Simulation summary

- PdPt3Ba2Ge4 in P-4m2, #115, Vac_Ge× center (site 3 of 3), 30-atom cell, from the pure elements: PET-OMat-S (machine-learned potential) defect formation energy 1.16 eV
- Sb4Te2Se in C2/m, #12, Vac_Sb× center (site 4 of 4), 42-atom cell, from the pure elements: r²SCAN+D3(BJ) defect formation energy 1.45 eV
- TiHf5C2N4 in P-3m1, #164, Vac_Hf× center (site 2 of 3), 36-atom cell, from the pure elements: SG4 (remark: doubtful: it includes the strain energy of another functional's geometry) defect formation energy 3.13 eV
- In2Ga6As3Sb5 in Fmm2, neutral Sb interstitial, 32-atom cell, from the pure elements: PBEsol defect formation energy 2.80 eV
- Nb4Sr3O12 in Im-3, #204, Vac_Nb× center, 38-atom cell, from the pure elements: MACE-MPA-0 (machine-learned potential) defect formation energy 5.46 eV
- Al3In3P2Sb4 in P1, #1, Vac_P× center (next to 2 Al and 2 In), 24-atom cell, from the pure elements: r2SCAN (remark: doubtful) defect formation energy 2.68 eV
- Fe4La3CaO12 in Pm, #6, Vac_O× center (site 5 of 8), 40-atom cell, from the pure elements: r2SCAN defect formation energy 3.41 eV
- Ag4YMg6 in P-6m2, #187, Vac_Mg× center (4-fold site), 33-atom cell, from the pure elements: LDA defect formation energy 1.16 eV
- Ag2Pt3 in P1, #1, Vac_Ag× center (site 3 of 4), 30-atom cell, Pt-rich: SevenNet-l3i5 (machine-learned potential) defect formation energy 1.02 eV
- La2MnRh3Sb4 in P-4m2, neutral Sb vacancy (site 3 of 3), 30-atom cell, from the pure elements: rev-vdW-DF2 (remark: doubtful: it includes the strain energy of another functional's geometry) defect formation energy 2.39 eV
- AlCrHfC in P-6m2, #187, Vac_Hf× center, 32-atom cell, from the pure elements: PET-OMat-S (machine-learned potential) defect formation energy 4.09 eV
- ZnPS3, Vac_S× center (site 2 of 3) in a sheet, 30-atom cell, from the pure elements: HSE06 defect formation energy 1.39 eV
- InAgMg3 in Pm-3m, #221, Vac_Ag× center, 30-atom cell, from the pure elements: TM (remark: doubtful: it includes the strain energy of another functional's geometry) defect formation energy 0.76 eV
- Si in P21/m, neutral Si vacancy (site 1 of 9), 36-atom cell, from the pure elements: PET-OMat-S (machine-learned potential) (remark: doubtful: the cell, or its vacuum, may be too small for this result) defect formation energy 2.20 eV
- SnPbSSe in P2/m, #10, Sn_S× center, 32-atom cell, from the pure elements: PBEsol (remark: doubtful) defect formation energy 2.08 eV
- Ir5Ti in Cmmm, #65, Vac_Ti× center, 36-atom cell, Ir-rich: r2SCAN defect formation energy 2.24 eV
- Pd7Y in Fm-3m, #225, Vac_Pd× center (next to 10 Pd and 2 Y), 32-atom cell, Pd-rich: HSE06 (remark: doubtful: it includes the strain energy of another functional's geometry) defect formation energy 1.24 eV
- Co8Ge in I4/mmm, #139, Ge_Co× center (next to 11 Co and 1 Ge), 27-atom cell, Co-rich: PET-OMat-S (machine-learned potential) defect formation energy 0.24 eV
- Pt4TiSe8Te2 in P3m1, #156, Vac_Te× center (site 1 of 2), 45-atom cell, from the pure elements: r²SCAN+D3(BJ) defect formation energy 1.58 eV
- Sn3AgZr5 in P63/mcm, #193, Vac_Sn× center, 36-atom cell, from the pure elements: r²SCAN+SOC (remark: doubtful: it includes the strain energy of another functional's geometry) defect formation energy 3.20 eV
- ReMo3S4Se4 in Pmm2, #25, H_i× center, 24-atom cell, from the pure elements: rVV10 defect formation energy 1.30 eV
- Pt14HfMg in P4/mmm, #123, Vac_Pt× center (site 1 of 5), 32-atom cell, from the pure elements: r²SCAN+D3(BJ)-ATM (remark: doubtful: it includes the strain energy of another functional's geometry) defect formation energy 0.87 eV
- Ta2W5Mo in Pbam, neutral W vacancy (site 2 of 3), 32-atom cell, from the pure elements: optB88-vdW (remark: doubtful: it includes the strain energy of another functional's geometry) defect formation energy 4.44 eV
- SnGaBiTe in R3m, #160, Bi_Ga× center, 28-atom cell, from the pure elements: HSE06+D3(BJ) (remark: doubtful: it includes the strain energy of another functional's geometry) defect formation energy 0.82 eV
- Ga3P2As in C2/m, #12, Vac_Ga× center (next to 1 Ga and 3 P), 36-atom cell, from the pure elements: PBEsol defect formation energy 2.92 eV
- RuTiO3 in R-3, #148, B_i× center, 40-atom cell, from the pure elements: SevenNet-0 (machine-learned potential) defect formation energy 0.03 eV
- Ga3In3AsSb5 in Cm, #8, In_Ga× center (next to 4 Sb), 36-atom cell, from the pure elements: r²SCAN+SOC (remark: doubtful: it includes the strain energy of another functional's geometry) defect formation energy -0.11 eV
- InAuY in P31m, #157, Au_In× center, 27-atom cell, from the pure elements: r²SCAN+SOC (remark: doubtful: it includes the strain energy of another functional's geometry) defect formation energy 0.06 eV
- ordered Hf0.6Ti0.4N in I4/mmm, #139, H_i× center, 50-atom cell, from the pure elements: r²SCAN+D3(BJ)-ATM defect formation energy 1.76 eV
- PtCo2Nb in P4/mmm, #123, Nb_Pt× center, 32-atom cell, from the pure elements: MACE-MPA-0 (machine-learned potential) defect formation energy 1.53 eV
- SrMg2ScAu4 in R-3m, neutral Mg-on-Sc antisite, 32-atom cell, from the pure elements: PBEsol defect formation energy 0.69 eV
- Ti2PdSi2 in P4/mbm, neutral Si-on-Pd antisite, 30-atom cell, from the pure elements: HSE06 (remark: doubtful: it includes the strain energy of another functional's geometry) defect formation energy 2.22 eV